We ran DFT (r2SCAN) on the cesium potassium copper arsenide CsK2Cu3As2 (R-3m) and found that its modulus of elasticity in shear is 14.2 GPa and its elastic modulus (E) is 36 GPa. When 12R-F6FeLiRb2 is calculated with r2SCAN+U, the modulus of elasticity in shear is 25 GPa and the elastic modulus (E) is 64 GPa. We ran DFT (r2SCAN) on rubidium ditungstate (Rb2W2O7) (P2_1/c) and found that its modulus of elasticity in shear is 33 GPa and its elastic modulus (E) is 82 GPa. When intermetallic Sm3CoGa2 (Pnma) is calculated with DFT (r2SCAN), the modulus of elasticity in shear is 19 GPa and the elastic modulus (E) is 51 GPa. When CdGaSbTe (R3m) is calculated with r2SCAN+rVV10, the modulus of elasticity in shear is 23 GPa and the elastic modulus (E) is 59 GPa. We ran r2SCAN+rVV10 on the aluminum vanadium sulfide Al2VS4 (P-3m1) and found that its modulus of elasticity in shear is 24 GPa and its elastic modulus (E) is 60 GPa. We ran DFT (r2SCAN) on the copper cadmium aluminum telluride CuCdAlTe3 (I-42d) and found that its modulus of elasticity in shear is 21 GPa and its elastic modulus (E) is 55 GPa. We ran DFT (r2SCAN) on the potassium zinc antimonide KZnSb (P6_3/mmc) and found that its modulus of elasticity in shear is 21 GPa and its elastic modulus (E) is 50 GPa. We ran DFT (r2SCAN) on the iron nickel arsenide Fe3NiAs4 (Pm) and found that its modulus of elasticity in shear is 77 GPa and its elastic modulus (E) is 184 GPa. We ran DFT (r2SCAN) on MgGa2SiN4 (I-42m) and found that its modulus of elasticity in shear is 111 GPa and its elastic modulus (E) is 280 GPa. When FeTe3O7Cl (P21/c) is calculated with r2SCAN+U+rVV10, the modulus of elasticity in shear is 22 GPa and the elastic modulus (E) is 56 GPa. We ran DFT (r2SCAN) on the lanthanum manganese iron selenide La3MnFeSe7 (P6_3) and found that its modulus of elasticity in shear is 23 GPa and its elastic modulus (E) is 60 GPa. We ran r2SCAN+U on GeO6V2 (P-1) and found that its modulus of elasticity in shear is 69 GPa and its elastic modulus (E) is 181 GPa. When the titanium vanadium carbide Ti3VC4 (Pm-3m) is calculated with DFT (r2SCAN), the modulus of elasticity in shear is 205 GPa and the elastic modulus (E) is 494 GPa. When the magnesium vanadium nitride Mg2VN3 (Cmc2_1) is calculated with DFT-PBEsol, the modulus of elasticity in shear is 46 GPa and the elastic modulus (E) is 122 GPa. We ran DFT (r2SCAN) on the sodium gold oxide NaAu3O4 (C2/m) and found that its modulus of elasticity in shear is 20 GPa and its elastic modulus (E) is 53 GPa.